Simulation summary

Formula  Case  Functional  Remark  Vacancy-mediated migration barrier of substitutional Y on Rh sites along [-101], as an Y–vacancy pair [eV]  Vacancy-mediated migration barrier of substitutional Y on Rh sites along [1-21], as an Y–vacancy pair [eV]
diffusion of Y along the Rh(111)–α-quartz SiO2(0001) coincidence boundary, SiO2 being O-terminated  surface cell ratio 13:4, misorientation 13.9°, ε1 = -1.5% and ε2 = -1.5% in SiO2  PBEsol  the same calculation in r2SCAN missed its lab check; an idealized interface  3.74  3.74